compound & space group & theory & isotropic Migdal–Eliashberg critical temperature [K] & expt. \\
\hline
Mo2CuBe3 & R-3m & isotropic Eliashberg theory in PBEsol & 0.7 & - \\
ScMo2B6 & R-3m & isotropic Eliashberg theory in PBEsol & 8.9 & - \\
theta-Al2Cu & I4/mcm & isotropic Eliashberg theory in PBEsol & 0.2 & superconducting temperature 1.02 K (Al2Cu type) \\
Hg2NaSn2Sr & P-6m2 & isotropic Eliashberg theory in PBEsol & 2.5 & - \\
SrPtSb-type AsBaPt & - & isotropic Eliashberg theory in PBEsol & 5.3 & - \\
SrRu2As2 & I4/mmm & isotropic Eliashberg theory in PBEsol & 0.3 & - \\
GaGe3Ir2 & P-4m2 & isotropic Eliashberg theory in PBEsol & 9.6 & - \\
cubic PdSe2 & - & isotropic Eliashberg theory in PBEsol & 7.8 & - \\
HgInPb & P3m1 & isotropic Eliashberg theory in PBEsol & 4.0 & - \\
LuReW & Imma & isotropic Eliashberg theory in PBEsol & 0.0 & - \\
AgH2Pd & R-3m & isotropic Eliashberg theory in PBEsol & 0.5 & - \\
H2RhSc & P4/mmm & isotropic Eliashberg theory in PBEsol & 1.6 & - \\
AuSbSr & P-6m2 & isotropic Eliashberg theory in PBEsol & 0.0 & - \\
Nb2Ti & C2/m & isotropic Eliashberg theory in r2SCAN & 13.1 & Nb2Ti (Im-3m): superconducting temperature 9.3 K \\
Ge2Rh2Th & I4/mmm & isotropic Eliashberg theory in PBEsol & 0.2 & - \\
D022-Ga3Ti & I4/mmm & isotropic Eliashberg theory in r2SCAN & 0.0 & - \\
Be2Os & Fd-3m & isotropic Eliashberg theory in PBEsol & 1.8 & Be2Os (P63/mmc): superconducting temperature 3.07 K \\
As4BaPd2 & I4/mmm & isotropic Eliashberg theory in PBEsol & 1.5 & - \\
SrCuSi & P-6m2 & isotropic Eliashberg theory in PBEsol & 0.2 & - \\
AlBGa & P-3m1 & isotropic Eliashberg theory in PBEsol & 3.9 & - \\
B2 YbZn & Pm-3m & isotropic Eliashberg theory in PBEsol & 0.0 & - \\
BaCd2Pt & Cmcm & isotropic Eliashberg theory in PBEsol & 0.2 & - \\
Cu2NaS2 & P-3m1 & isotropic Eliashberg theory in PBEsol & 0.0 & - \\
SrPd2Cd2 & I4/mmm & isotropic Eliashberg theory in PBEsol & 0.0 & - \\
Be2HfTi & Fm-3m & isotropic Eliashberg theory in PBEsol & 0.0 & - \\
LaScCo4B4 & P4/mmm & isotropic Eliashberg theory in PBEsol & 0.0 & - \\
Cu2Sr & I4_1/amd & isotropic Eliashberg theory in PBEsol & 0.0 & - \\
YIn3Te4 & Pm-3m & isotropic Eliashberg theory in PBEsol & 1.0 & - \\
Li8Sb3 & Immm & isotropic Eliashberg theory in PBEsol & 0.0 & - \\
NaPdAg & Imma & isotropic Eliashberg theory in PBEsol & 0.0 & - \\
MnP-type TeZr & Pnma & isotropic Eliashberg theory in PBEsol & 0.0 & - \\
LiMgPtSb & F-43m & isotropic Eliashberg theory in PBEsol & 0.0 & - \\